Compound	Space group	Functional	Bulk modulus [GPa]
Ga8In4AsPSb10	Cm, no. 8	PET-OMAD-S (machine-learned potential)	47
Cd2Hg2SeTe3	P3m1, no. 156	Stillinger-Weber (force field)	44